At the GGA-PBEsol level, a 2-atom indium cluster adsorbed on the α-cristobalite SiO2(101) surface bearing 2.4 trimethylsiloxy and 2.4 OH groups per nm² (adsorption only, no surface reaction) (remark: the same calculation in r2SCAN+rVV10 missed its lab check; may include a change of the surface itself; an atom lies within the surface; the flat form isn't level) shows an energy of the non-flat (heaped or upright) geometry referenced to the flat-lying geometry of -0.01 eV.
At the HSE06 on r²SCAN geometries level, a Ga atom (bonded to 4 O; to 5 O without the defect; 2.19 Å from the defect) at an O vacancy with one H 4.1 Å away (charge +1; as H on metal; the missing O was bonded to 3 Ga; the metals nearest to the vacant site are Ga at 2.2 Å, Ga at 2.6 Å, Ga at 2.9 Å, Ga at 3.1 Å and Ga at 3.1 Å) in amorphous In-Ga mixed oxide with a molar In-to-Ga ratio of 1:5 (remark: such values missed their lab check; a learned potential made the glass) shows a nuclear quadrupole coupling constant C_Q of ⁷¹Ga of -16.8 MHz.
At the r²SCAN ΔSCF on r²SCAN+rVV10 geometries level, an F atom (in F3Ti; bonded to Ti; one of 3 alike) of the adsorbed product of the step N-H* + TiF4 → N-TiF3* + HF on (111) surface of TiN with a full NH overlayer where the next nitrogen layer would lie (adsorbate coverage of 1.08 per nm²) (remark: not checked against measurements; an idealized termination; the product may have lower forms) shows a ΔBE(F 1s) vs. F bonded to Ti in TiF4(g) (adsorbate-free surface work function Φ added) of -5.02 eV, a F 1s BE shift, initial-state part (adsorbate-free surface WF added, reference: F bonded to Ti in gas-phase TiF4) of -2.62 eV and a F 1s BE shift due to final-state effects, referenced to F bound to Ti in TiF4 vapor (WF of the adsorbate-free surface added to the BE) of -2.40 eV.
According to r²SCAN with HSE06 band edges, the Bi_Hf defect in HfZrO4 (space group P21, no. 4) (alloy with an ordered atomic arrangement) (remark: a further charge may be stable; this method missed its lab check) has a highest stable charge q of 1 e and a lowest charge state that is stable of -1 e.
According to r²SCAN on HSE06 geometries, Zn on Al's site next to a vacancy of O in α-Al2O3 (space group R-3c) (charge +2, spin 1/2, about C1 symmetry, nucleus: O with 3 Al at 1.85 to 1.99 Å and 1 Zn at 1.90 Å, 3.87 Å from the atom with the most spin, mean of 2 alike) has a ¹⁷O quadrupole coupling constant of -5.01 MHz and a net spin within the atom's Voronoi cell of 0.167 electrons.
At the PBEsol on r²SCAN+rVV10 geometries level, a metal-ferroelectric-metal stack of (111)-oriented Pca2_1 Hf0.5Zr0.5O2 and Ir(111) electrodes at zero bias (t_FE = 10 cation layers, ordered alloy, Ir (FCC) strained to match the FE, single domain, abrupt metal/FE interfaces, P = 0 for cubic fluorite) (remark: not checked against measurements) shows an out-of-plane electric field in the film (negative when opposite to the polarization) of 0.5 MV/cm.
At the DD-PBE0 on HSE06 geometries level, the (C_O–Ti_Hf) defect complex in monoclinic HfO2 (space group P21/c, no. 14) (charge +1, spin 1/2, on the O site with 3 Hf at a mean 2.08 Å, about C1 symmetry, nucleus: C with 1 O at 1.39 Å, 1 Ti at 1.96 Å and 2 Hf at 2.36 to 2.68 Å, part of the defect and with the most spin) (remark: this charge is never the stable one) shows an isotropic ¹³C hyperfine coupling constant of 60.8 MHz, a ¹³C anisotropic hyperfine parameter b (A∥ = a + 2b) of 54.1 MHz and a net spin within the atom's Voronoi cell of 0.606 electrons.
At the HSE06 on r²SCAN geometries level, interstitial Mn at the Frank partial of interstitial type in Si (space group Fd-3m) (Burgers vector 1/3⟨111⟩, line along ⟨110⟩, fault plane (111), core structure: 5/7 ring, with every atom fourfold, one defect per 15.4 Å of line) (remark: not checked against measurements) shows a most stable charge state at the dislocation core with the Fermi level at mid-gap of 1 e, a thermodynamically stable defect charge state in bulk, midgap Fermi level of 1 e, a Fermi level above the bulk VBM at which the defect at the core changes between charge states +1 and 0 of 0.74 eV, an ε(+2/+1) − E_VBM in the bulk of 0.40 eV and an ε(+1/0) − E_VBM in the bulk of 0.99 eV.